Simulation summary

| crystal | symmetry | system | functional | remark | result | observed |
|---|---|---|---|---|---|---|
| NbWMo2Se8 | P3m1 | at 4 GPa | PBE+D3(BJ) | - | density of states N(E) averaged over approximately EF ± 0.4 eV 0.216 states/eV per atom | - |
| orthorhombic Ni5AuZn6 | Pmmm, orthorhombic | uniaxial [100] strain of +1%, laterally clamped | r²SCAN | - | density of states N(E) averaged over approximately EF ± 0.4 eV 0.323 states/eV per atom | - |
| orthorhombic HfIr3Rh3As4 | Amm2, orthorhombic | (100) in-plane biaxial strain of -1% | GGA-PBE | - | density of states N(E) averaged over approximately EF ± 0.4 eV 0.513 states/eV per atom; E_strained − E_unstrained 2.056 meV per atom; mean in-plane normal stress in the tension-positive convention -2.050 GPa | - |
| monoclinic TiSn3S4Se4 | C2/m, monoclinic | (010) in-plane biaxial strain of +2% | GGA-PBEsol | - | density of states N(E) averaged over approximately EF ± 0.4 eV 0.308 states/eV per atom; E_strained − E_unstrained 4.053 meV per atom; mean in-plane normal stress in the tension-positive convention 1.344 GPa | - |
| monoclinic Hf4AuAgAl6 | C2/m, monoclinic | - | GGA-PBE | doubtful: the average over energy may be far from the value at the Fermi level itself, and can even change the other way | density of states N(E) averaged over approximately EF ± 0.4 eV 0.647 states/eV per atom | - |
| monoclinic Hf3C2N | C2/m, monoclinic | (010) in-plane biaxial strain of +1.5% | vdW-DF-C09 | - | density of states N(E) averaged over approximately EF ± 0.4 eV 0.199 states/eV per atom | - |
| trigonal ordered PbGe2.5Si2.5 | P3m1, trigonal | - | GGA-PBEsol | - | density of states N(E) averaged over approximately EF ± 0.4 eV 0.124 states/eV per atom | - |
| orthorhombic La3Ni4Si4 | Immm, orthorhombic | (001) in-plane biaxial strain of +0.5% | GGA-PBE | - | density of states N(E) averaged over approximately EF ± 0.4 eV 0.786 states/eV per atom | - |
| tetragonal Li2CuS2 | P-4m2, tetragonal | P-4m2-ordered, unlike-pair fraction 100% | vdW-DF2 | - | density of states N(E) averaged over approximately EF ± 0.4 eV 0.654 states/eV per atom; relative energy taking the P-4m2 atomic ordering with 67% unlike-species pairs as zero 51.34 meV per atom | - |
| monoclinic ordered Cu2Sn0.5Si0.5O4 | P2/m, monoclinic | (001) in-plane biaxial strain of -3% | LDA | doubtful: the average over energy may be far from the value at the Fermi level itself, and can even change the other way | density of states N(E) averaged over approximately EF ± 0.4 eV 0.554 states/eV per atom | - |
| trigonal RuIrCo | P3m1, trigonal | - | GGA-PBEsol | - | density of states N(E) averaged over approximately EF ± 0.4 eV 1.194 states/eV per atom; maximum atom-resolved spin moment 1.330 Bohr magnetons | - |
| monoclinic HfTi5N6 | C2/m, monoclinic | uniaxial [100] strain of +1.6% | GGA-PBEsol | - | density of states N(E) averaged over approximately EF ± 0.4 eV 0.401 states/eV per atom; E_strained − E_unstrained 3.308 meV per atom; applied uniaxial stress (σ > 0 for tension) 7.080 GPa | - |
| monoclinic ZrTaNb4N6 | C2/m, monoclinic | - | GGA-PBEsol | - | density of states N(E) averaged over approximately EF ± 0.4 eV 0.325 states/eV per atom | - |
| orthorhombic CoNi3Si8 | Cmmm, orthorhombic | ε_biax = +1% in the (001) plane, all other strains zero | LDA | - | density of states N(E) averaged over approximately EF ± 0.4 eV 0.210 states/eV per atom | - |
| monoclinic ordered W0.5Mo0.5Te2 | P21/m, monoclinic | [010]–[001] shear strain: +4.5% | GGA-PBE | - | density of states N(E) averaged over approximately EF ± 0.4 eV 0.332 states/eV per atom | - |
| cubic Mo4InSe8 | F-43m, cubic | - | GGA-PBE | doubtful: the average over energy may be far from the value at the Fermi level itself, and can even change the other way | density of states N(E) averaged over approximately EF ± 0.4 eV 0.392 states/eV per atom | - |
| rhombohedral Ge3Bi2Te6 | R3m, rhombohedral | (0001) in-plane biaxial strain of +1.6% | LDA | - | density of states N(E) averaged over approximately EF ± 0.4 eV 0.196 states/eV per atom | - |
| TaSn3Se8 | P2/m | +1% biaxial strain in the (010) plane, other dimensions held | r2SCAN+D3(BJ) | - | density of states N(E) averaged over approximately EF ± 0.4 eV 0.175 states/eV per atom; E_strained − E_unstrained 1.228 meV per atom; mean in-plane normal stress in the tension-positive convention 0.798 GPa | - |
| hexagonal TaW3S8 | P-6m2, hexagonal | - | GGA-PBE | - | density of states N(E) averaged over approximately EF ± 0.4 eV 0.174 states/eV per atom | - |
| MgCo6Ga6 | P6/mmm | - | GGA-PBEsol | - | density of states N(E) averaged over approximately EF ± 0.4 eV 0.975 states/eV per atom; spin polarization near the Fermi level -48.88 %; maximum atom-resolved spin moment 0.551 Bohr magnetons | - |
| orthorhombic MnOF | Pnma, orthorhombic | (100) in-plane biaxial strain of -0.5% | rev-vdW-DF2 | - | density of states N(E) averaged over approximately EF ± 0.4 eV 0.213 states/eV per atom; spin polarization near the Fermi level 98.66 %; maximum atom-resolved spin moment 3.699 Bohr magnetons; E_strained − E_unstrained 0.605 meV per atom; mean in-plane normal stress in the tension-positive convention -1.338 GPa | - |
| monoclinic Ga2NAs | Cm, monoclinic | - | GGA-PBEsol | - | density of states N(E) averaged over approximately EF ± 0.4 eV 0.087 states/eV per atom | - |
| monoclinic ordered PtGe0.5Si0.5 | Pm, monoclinic | - | LAK | - | density of states N(E) averaged over approximately EF ± 0.4 eV 0.187 states/eV per atom | - |
| monoclinic RuIrCu4Al6 | P2/m, monoclinic | - | GGA-PBEsol | - | density of states N(E) averaged over approximately EF ± 0.4 eV 0.365 states/eV per atom | - |
| Ni2ZnGa | Pmm2 | -0.75% uniaxial strain along [001] | GGA-PBE | - | density of states N(E) averaged over approximately EF ± 0.4 eV 0.512 states/eV per atom; E_strained − E_unstrained 0.013 meV per atom; applied uniaxial stress (σ > 0 for tension) 0.050 GPa | - |
| orthorhombic MnFePtNi | Pmm2, orthorhombic | - | LDA | - | density of states N(E) averaged over approximately EF ± 0.4 eV 1.073 states/eV per atom; maximum atom-resolved spin moment 3.322 Bohr magnetons | - |
| monoclinic ordered Ta3.5Nb0.5CN | Pm, monoclinic | ε_biax = -3.6% in the (010) plane, all other strains zero | LDA | - | density of states N(E) averaged over approximately EF ± 0.4 eV 0.347 states/eV per atom | - |
| Nb2WO6 | P42/mnm | - | LDA | - | density of states N(E) averaged over approximately EF ± 0.4 eV 0.446 states/eV per atom | - |
| trigonal SnSi2 | P3m1, trigonal | - | LDA | doubtful | density of states N(E) averaged over approximately EF ± 0.4 eV 0.146 states/eV per atom | - |
| rhombohedral W6Cr7 | R-3m, rhombohedral | - | GGA-PBEsol | - | density of states N(E) averaged over approximately EF ± 0.4 eV 1.073 states/eV per atom | - |
| CsCl-type MnZn | - | ε_biax = +1.6% in the (001) plane, all other strains zero | GGA-PBE | - | density of states N(E) averaged over approximately EF ± 0.4 eV 0.602 states/eV per atom; highest Gamma-point phonon wavenumber of the calculated cell 225.5 1/cm; maximum atom-resolved spin moment 3.406 Bohr magnetons; E_strained − E_unstrained 4.037 meV per atom; mean in-plane normal stress in the tension-positive convention 2.848 GPa | unstrained Mn0.50Zn0.50 (alloy, β1, CsCl type, Pm-3m): ordered moment 3.4 μB (for Mn, canted, total Mn moment, neutron diffraction) |
| hexagonal TiMn2 | P63/mmc, hexagonal | (0001) in-plane biaxial strain of -1.5% | LDA | - | density of states N(E) averaged over approximately EF ± 0.4 eV 1.296 states/eV per atom; E_strained − E_unstrained 5.711 meV per atom; mean in-plane normal stress in the tension-positive convention -5.858 GPa | - |